DFT results

crystal	symmetry	case	method	remark	result	experiment
rhombohedral SnPb3Te4	R3m	-	r2SCAN meta-GGA	-	wavenumber of the lowest-lying optical phonon at the Brillouin zone centre (negative if imaginary) 24.93 cm⁻¹	-
monoclinic SiC (silicon carbide)	Cm	-	GGA-PBEsol	-	a 9.948 Å; cell length b 2.872 Å; cell length c 6.231 Å; mass density 3.011 g/cm³; average nearest-neighbor distance 1.780 Å; cell angle beta (conventional cell) 96.52 deg	SiC (hexagonal, P63mc): density = 3.2 g/cm³ (300 K)
Mo2P3F3	Cmmm	at 6 GPa	r2SCAN+SOC	-	DOS near EF (about ±0.2 eV) 0.373 states/eV per atom	-
monoclinic GaTaN2O	C2/m	-	GGA-PBEsol	-	harmonic mean of the directional hole effective masses 0.721 m0	-
rhombohedral H2ZrTeO6	R-3	under 8 GPa pressure	HSE06@PBE	-	calculated band gap 4.85 eV	-
trigonal B3PSb2	P3m1	-	GGA-PBEsol	-	me* 0.36 m0	-
monoclinic BeCd4Zn3S8	Pm	-	PBE+D3	-	calculated band gap 1.74 eV	-
NiCu	C2/m	-2.4% uniaxial strain along [010]	DFT-LDA	doubtful	DOS near EF (about ±0.2 eV) 1.025 states/eV per atom	-
rhombohedral Li2BiNbO6	R3	-	GGA-PBE	-	me* 0.71 m0	-
MnSiN2	Pna21	spins alternating (001) planes	vdW-DF-cx	-	largest atomic spin magnetic moment 4.161 μ_B	-
Ba2TiSnO6	P4/mmm	on the lattice of Pb2TiSnO6	WC	-	calculated band gap 1.87 eV	-
Si2GeSn	P3m1	+2% biaxial strain in the (0001) plane	GGA-PBE	-	strain along the (0001) plane normal -0.595 %	-
triclinic ScInSnSiO7	P1	-	MACE-MPA-0 (machine-learned potential)	-	formation energy per atom -2.47 eV/atom	-
trigonal Cd2HgSeTe2	P3m1	(0001)-plane biaxial strain: +1.5%	r2SCAN meta-GGA	-	strain along the (0001) plane normal -1.261 %	-
In4SnSiO10	Amm2	-	DFT-LDA	-	harmonic mean of the directional hole effective masses 2.824 m0	-
WMo	Pmm2	+1.2% uniaxial strain along [010]	GGA-PBEsol	-	volume per atom 15.6 Å3/atom	-